Crystal, Theory, Remark, Result
gas-phase dissociative ionization e⁻ + BF3(SMe2) → BF3⁺ + Me2S + 2 e⁻, PBE0-D3(BJ)//ωB97X-D3(BJ), not checked against measurements, 0 K thermochemical limit for the reaction 15.54 eV
reaction Mo((CH3)3CN)2* → Mo(CH3C(CH2)(CH3)N)((CH3)3CN)* + H* on Si-terminated hexagonal MoSi2(10-11), harmonic transition-state theory on r²SCAN+rVV10//rev-vdW-DF2, the same calculation in rev-vdW-DF2 missed its lab check on barriers, "log10 of the forward rate constant in s⁻¹ at 200 °C -0.3; log10 of the forward rate constant in s⁻¹ at 300 °C 2.0; log10 of the forward rate constant in s⁻¹ at 400 °C 3.7; log10 of the reverse rate constant in s⁻¹ at 300 °C, per site at unit coverages -0.1"